Formula; Symmetry; Theory; Result
CrMnCs2S4; C2; r²SCAN; "maximum local magnetic moment 3.98 μB; spontaneous magnetization 0.32 T"
V2MnO5; P-1; PBE+U; D_calc 3.87 g cm⁻³
Fe2PrNaO5; P212121; r²SCAN; average volume per atom 12.8 Å³/atom
GaNiLa2I; P-6m2; r²SCAN; magnetization M 0.00 μB/atom